Computed values

hybrid DFT (HSE06) gives Ir at an interstitial site in gallium nitride (GaN) (charge +2, spin 1/2, about Cs symmetry, nucleus: Ga with 4 N at 1.95 to 1.97 Å, 3.64 Å from the atom with the most spin) (remark: this charge is never the stable one; the isotropic part lacks core polarization) an isotropic ⁶⁹Ga hyperfine coupling a of 7.49 MHz and an axial ⁶⁹Ga hyperfine coupling b (A∥ = a + 2b) of 0.44 MHz.
hybrid DFT (HSE06) gives a Be substitutional on Ga adjacent to an Al substitutional on Ga in monoclinic Ga2O3 (charge 0, spin 1/2, on the Ga site with 4 O at a mean 1.84 Å and the Ga site with 6 O at a mean 2.00 Å, about C1 symmetry, nucleus: Ga with 6 O at 1.92 to 2.08 Å, 2.08 Å from the atom with the most spin, the lower in isotropic coupling's size of 2 such) (remark: the isotropic part lacks core polarization) an isotropic ⁶⁹Ga hyperfine coupling a of -51.8 MHz and an axial ⁶⁹Ga hyperfine coupling b (A∥ = a + 2b) of -0.91 MHz.
r2SCAN on HSE06 geometries gives a Nb substitutional on Ga in gallium phosphide (GaP) (charge +1, spin 1/2, about D2d symmetry, nucleus: Ga with 4 P at 2.35 to 2.38 Å, 3.91 Å from the atom with the most spin, mean of 8 alike) (remark: the isotropic part lacks core polarization; in a test radical the isotropic part was over 25% off the all-electron value) an isotropic ⁶⁹Ga hyperfine coupling a of 95.6 MHz and an axial ⁶⁹Ga hyperfine coupling b (A∥ = a + 2b) of 4.77 MHz.